r2SCAN meta-GGA run on Fe8Ga [R-3], (0001) surface finished: E_vac − E_F = 4.11 eV